Calculated properties

compound & symmetry & experiment & method & band gap by QSGW with the vertex [eV] & least direct gap by QSGW with the vertex [eV] \\
\hline
alpha-LiAlO$_2$ & - & - & QSGW with the vertex & 10.58 & 10.69 \\
B1 AgF & - & band gap 2.8 eV, smallest direct gap 4.63 eV (single crystal, direct transition at zone centre) & QSGW with the vertex & 3.06 & 4.67 \\
tetragonal Li$_2$PbZnO$_4$ & #82 & - & QSGW with the vertex & 3.76 & 3.76 \\